Crystal; Symmetry; System; Method; Remark; Result
Ti4Ge2N3; P63/mmc; -; r2SCAN; -; cell volume per atom 11.9 Å³ per atom
SnNb2AsO7F; Pc; (010) face; r2SCAN+rVV10; -; surface energy per unit area 0.94 J m⁻²
BiGaO4; P2/c; -; r2SCAN; -; "density ρ 8.28 g/cm^3; energy above the convex hull of competing phases 64 meV per atom; atomization energy per atom 4.11 eV/atom"
Na2BiS2; P-1; -; HSE06; -; computed minimum direct band gap 1.91 eV
Lu20Pa3HfZrAl15C32; Cm; (001) face; r2SCAN; on the ZrAl7 side of (001), C next to Zr, H to C and Zr; "dissociation barrier of adsorbed CH4 (r2SCAN) 1.02 eV; r2SCAN activation energy for CH4 dissociation from the gas phase 0.66 eV; r²SCAN transition state energy for dissociative chemisorption of CH4 0.66 eV"
InAl4P5; Cmc21; (100) surface; r2SCAN; -; surface energy per unit area 0.84 J m⁻²
Ti6RhGa; P4/mmm; -; r2SCAN; -; formation enthalpy -0.34 eV/atom
Pd2PtCu4; R-3m; -; r2SCAN; −0.67 eV on another face; F adsorption energy (r2SCAN) -0.20 eV